Calculated properties

## Pt2AuAl (space group Pmma)
r²SCAN results
density: 16.61 g/cm³
formation energy ΔE_cp relative to the most competing phases: 29 meV/atom
E_coh per atom: 5.24 eV per atom
electronic density of states at the Fermi level N(E_F): 0.24 per eV per atom

## cobalt aluminate (CoAl2O4) (space group Fd-3m)
r²SCAN+U results
density: 4.41 g/cm³
formation energy ΔE_cp relative to the most competing phases: -54 meV/atom
experimental value: density 4.37 g/cm³ (cubic)

## Li16Zn8Al16Se39 (space group P1)
r²SCAN+rVV10 results
density: 3.81 g/cm³
formation energy ΔE_cp relative to the most competing phases: 39 meV/atom
E_coh per atom: 3.71 eV per atom

## O28 Re1 S4 Sb5 (space group R3)
r²SCAN+rVV10 results
density: 4.96 g/cm³
formation energy ΔE_cp relative to the most competing phases: 12 meV/atom
E_coh per atom: 4.41 eV per atom

## Tl31Bi(P2O7)8 (space group Cm)
r²SCAN results
density: 7.28 g/cm³
formation energy ΔE_cp relative to the most competing phases: 27 meV/atom
E_coh per atom: 4.46 eV per atom

## sodium lanthanum sulfide (NaLaS2) (space group R-3m)
r²SCAN results
density: 3.67 g/cm³
E_coh per atom: 4.86 eV per atom

## La2 N1 S1 (space group R-3m)
r²SCAN results
density: 6.16 g/cm³
formation energy ΔE_cp relative to the most competing phases: 33 meV/atom
E_coh per atom: 5.87 eV per atom
electronic density of states at the Fermi level N(E_F): 0.44 per eV per atom

## pyrochlore lutetium pyrogermanate (space group Fd-3m)
r²SCAN results
density: 8.53 g/cm³
formation energy ΔE_cp relative to the most competing phases: -41 meV/atom
E_coh per atom: 6.14 eV per atom

## Ge1 O4 Si1 (space group C2)
r²SCAN results
density: 3.50 g/cm³
formation energy ΔE_cp relative to the most competing phases: 41 meV/atom
E_coh per atom: 5.70 eV per atom

## LaAg2AlS4 (space group I222)
r²SCAN results
density: 4.89 g/cm³
formation energy ΔE_cp relative to the most competing phases: 58 meV/atom
E_coh per atom: 4.35 eV per atom

## Cu3 O8 Sc4 (space group R-3m)
r²SCAN results
density: 4.07 g/cm³
formation energy ΔE_cp relative to the most competing phases: 132 meV/atom
E_coh per atom: 6.01 eV per atom
electronic density of states at the Fermi level N(E_F): 0.20 per eV per atom

## Pr4Y3Ni3 (space group P63mc)
r²SCAN results
density: 6.36 g/cm³
formation energy ΔE_cp relative to the most competing phases: 59 meV/atom
electronic density of states at the Fermi level N(E_F): 1.04 per eV per atom

## LiAlAs (space group P-3m1)
r²SCAN results
density: 3.07 g/cm³
formation energy ΔE_cp relative to the most competing phases: 51 meV/atom

## Sr2CaSn2O7 (space group Cmc21)
r²SCAN+rVV10 results
density: 5.69 g/cm³
formation energy ΔE_cp relative to the most competing phases: 40 meV/atom
E_coh per atom: 5.39 eV per atom

## Ba1 Cu1 Sb1 Sr2 Te2 (space group P6_3/mmc)
r²SCAN+rVV10 results
density: 5.35 g/cm³
formation energy ΔE_cp relative to the most competing phases: 29 meV/atom
E_coh per atom: 4.09 eV per atom

## Ba1 N4 Sc1 Zr2 (space group R-3m)
r²SCAN results
density: 6.37 g/cm³
formation energy ΔE_cp relative to the most competing phases: 65 meV/atom
E_coh per atom: 6.33 eV per atom
electronic density of states at the Fermi level N(E_F): 0.18 per eV per atom